Computed values

* Nb2SeS [Pmm2]: DFT-HSE06 density of electronic states g(E) within roughly 0.4 eV on either side of the Fermi level 0.468 states/eV per atom, frequency of the highest optical mode at Γ in the computed cell 381.0 cm-1, alloy formation enthalpy from the P-6m2 parent compounds NbS and NbSe -20.18 meV atom⁻¹
* Ti3AlN2 MAX phase, cell parameters taken from Ti3GaN2: DFT-PBEsol density of electronic states g(E) within roughly 0.4 eV on either side of the Fermi level 0.438 states/eV per atom
* CaTi2Ir3 [P4/mmm]: LDA (VWN) density of electronic states g(E) within roughly 0.4 eV on either side of the Fermi level 0.635 states/eV per atom
* TaIr3Al2 [P4/mmm]: DFT (LDA) density of electronic states g(E) within roughly 0.4 eV on either side of the Fermi level 0.288 states/eV per atom
* trigonal FeCu3C6N6 [No. 162]: MVS density of electronic states g(E) within roughly 0.4 eV on either side of the Fermi level 0.362 states/eV per atom, spin polarization P close to the Fermi level -66.65 %, largest on-site spin moment 0.808 μ_B
* Cs4In4PoTe3 [I4mm]: r2SCAN+rVV10 density of electronic states g(E) within roughly 0.4 eV on either side of the Fermi level 0.188 states/eV per atom
* Nb6C2ON3 [Cm], -1.2% biaxial strain in the (001) plane: r2SCAN+SOC density of electronic states g(E) within roughly 0.4 eV on either side of the Fermi level 0.147 states/eV per atom, strain energy per atom 5.928 meV atom⁻¹, ⟨σ∥⟩ (tension positive) -6.918 GPa
* tetragonal Zr2TiSn [No. 123]: DFT-HSE06 density of electronic states g(E) within roughly 0.4 eV on either side of the Fermi level 0.902 states/eV per atom, frequency of the highest optical mode at Γ in the computed cell 215.1 cm-1